Ba3SiSeS3O (#160) by DFT (LDA) → energy of mixing from Ba3SiS4O and Ba3SiSe4O in the R3m structure -1.977 meV/atom